Calculated properties

According to r²SCAN, Lu2NiPd in P4/mmm has a ρ of 11.39 g/cc, an energy relative to competing phases of 27 meV/atom, a cohesive energy of 5.03 eV atom⁻¹ and a density of states at the Fermi level of 0.54 per eV per atom.
At the r2SCAN+rVV10 level, Rb2SCl6 in Fm-3m shows a ρ of 2.94 g/cc and a cohesive energy of 2.68 eV atom⁻¹.
At the LDA level, B2TaW in Amm2 shows a ρ of 15.34 g/cc and a density of states at the Fermi level of 0.34 per eV per atom.
According to r²SCAN, As4CdGe2Zn in I-4 has a ρ of 5.41 g/cc and an energy relative to competing phases of 11 meV/atom.
At the r²SCAN level, AsCsNa2 in Fm-3m shows a ρ of 3.67 g/cc, an energy relative to competing phases of 98 meV/atom and a cohesive energy of 1.84 eV atom⁻¹.
At the r2SCAN+rVV10 level, AuKMn2P2 in I4mm shows a ρ of 5.23 g/cc, an energy relative to competing phases of 2 meV/atom and a cohesive energy of 3.70 eV atom⁻¹.
According to PBEsol, O4RaSe in I41/a has a ρ of 6.16 g/cc.
At the r²SCAN level, InTh in Pnma shows a ρ of 9.48 g/cc, a cohesive energy of 4.56 eV atom⁻¹ and a density of states at the Fermi level of 0.989 per eV per atom.
At the r²SCAN level, AsS2Y3 in I4/mmm shows a ρ of 5.03 g/cc, an energy relative to competing phases of 9 meV/atom and a density of states at the Fermi level of 0.32 per eV per atom.
According to r²SCAN, AcAu2CsHg2 in P-3m1 has a ρ of 9.81 g/cc, an energy relative to competing phases of 52 meV/atom, a cohesive energy of 2.55 eV atom⁻¹ and a density of states at the Fermi level of 0.59 per eV per atom.
According to r²SCAN, Au3In in Pmmn has a ρ of 15.92 g/cc, an energy relative to competing phases of 0 meV/atom, a cohesive energy of 3.28 eV atom⁻¹ and a density of states at the Fermi level of 0.29 per eV per atom.
According to r²SCAN, GeHKSi in P3m1 has a ρ of 2.82 g/cc, an energy relative to competing phases of 30 meV/atom and a cohesive energy of 3.09 eV atom⁻¹.
According to PBEsol, CuS2Ti in R3m has a ρ of 4.63 g/cc and a density of states at the Fermi level of 0.50 per eV per atom.
According to r²SCAN, NaAgI2 in P3m1 has a ρ of 4.54 g/cc, an energy relative to competing phases of 38 meV/atom and a cohesive energy of 2.47 eV atom⁻¹.
According to r²SCAN, Bi6BrNi in Cm has a ρ of 8.83 g/cc, an energy relative to competing phases of 42 meV/atom, a cohesive energy of 2.56 eV atom⁻¹ and a density of states at the Fermi level of 0.27 per eV per atom.
According to r2SCAN+rVV10, Na6BaCl8 in Fm-3m has a ρ of 2.52 g/cc and a cohesive energy of 3.53 eV atom⁻¹.
According to r2SCAN+rVV10, BeCuF4 in P21/c has a ρ of 3.68 g/cc and a cohesive energy of 4.58 eV atom⁻¹.
According to r2SCAN+rVV10, plumboselite (O5Pb3Se) in Cmc21 has a ρ of 8.08 g/cc, an energy relative to competing phases of -19 meV/atom and a cohesive energy of 4.15 eV atom⁻¹. In experiments on O5Pb3Se (Cmc21), the density is 7.98 g/cm³ (orthorhombic, single crystal, calculated from X-ray cell).
At the PBEsol level, Hg3Mg5Sb in P63/mcm shows a ρ of 7.20 g/cc and a density of states at the Fermi level of 0.32 per eV per atom.
According to r²SCAN, CaZrSi2O7 in C2 has a ρ of 3.64 g/cc, an energy relative to competing phases of 9 meV/atom and a cohesive energy of 6.71 eV atom⁻¹. In experiments on it, the density is 3.63 g/cm³ (gittinsite).
According to r2SCAN+rVV10, BrLaO in P4/nmm has a ρ of 6.13 g/cc, an energy relative to competing phases of -184 meV/atom and a cohesive energy of 6.19 eV atom⁻¹. Experiment gives BrLaO (P4/nmm) a density of 6.11 g/cm³ (PbFCl type, X-ray density from lattice constants, X-ray diffraction).
According to r2SCAN+rVV10, rock-salt HgSe in Fm-3m has a ρ of 10.02 g/cc, an energy relative to competing phases of 112 meV/atom, a cohesive energy of 1.86 eV atom⁻¹ and a density of states at the Fermi level of 0.57 per eV per atom. As measured, HgSe (F-43m) has a cohesive energy of 80 kcal/mol. As measured, HgSe (tiemannite, F-43m) has a density of 8.266 g/cm³.
At the r2SCAN+rVV10 level, MgAl2Te4 in R-3m shows a ρ of 4.51 g/cc, an energy relative to competing phases of 33 meV/atom and a cohesive energy of 3.42 eV atom⁻¹.
According to r2SCAN+rVV10, InS2Tl-III has a ρ of 6.71 g/cc, an energy relative to competing phases of -30 meV/atom and a cohesive energy of 3.50 eV atom⁻¹.
At the PBEsol level, Ca2Cd7Mg2 in Ibam shows a ρ of 5.95 g/cc and a density of states at the Fermi level of 0.49 per eV per atom.
At the r²SCAN level, MoSb2TiZr2 in P-4m2 shows a ρ of 7.82 g/cc, a cohesive energy of 5.06 eV atom⁻¹ and a density of states at the Fermi level of 0.54 per eV per atom.
At the r2SCAN+rVV10 level, GeNiSe in P213 shows a ρ of 7.23 g/cc, an energy relative to competing phases of 32 meV/atom, a cohesive energy of 4.21 eV atom⁻¹ and a density of states at the Fermi level of 0.11 per eV per atom.
At the r²SCAN level, Be2C2ScZr in P-6m2 shows a ρ of 4.78 g/cc, an energy relative to competing phases of 22 meV/atom, a cohesive energy of 6.03 eV atom⁻¹ and a density of states at the Fermi level of 0.28 per eV per atom.
At the r²SCAN level, Cl3Sn in R-3 shows a ρ of 3.37 g/cc, an energy relative to competing phases of 27 meV/atom and a cohesive energy of 2.89 eV atom⁻¹.
At the r²SCAN level, AlC2Sc2W in P63/mmc shows a ρ of 6.29 g/cc, an energy relative to competing phases of 36 meV/atom, a cohesive energy of 6.32 eV atom⁻¹ and a density of states at the Fermi level of 0.30 per eV per atom.
At the r2SCAN+rVV10 level, Na2LiI3 in Cmc21 shows a ρ of 3.24 g/cc, an energy relative to competing phases of 63 meV/atom and a cohesive energy of 2.75 eV atom⁻¹.
According to r²SCAN, Al2Yb in Fd-3m has a ρ of 6.29 g/cc, an energy relative to competing phases of -58 meV/atom, a cohesive energy of 3.56 eV atom⁻¹ and a density of states at the Fermi level of 0.82 per eV per atom. Experimentally, it has a density of 6.168 g/cm³ (X-ray density).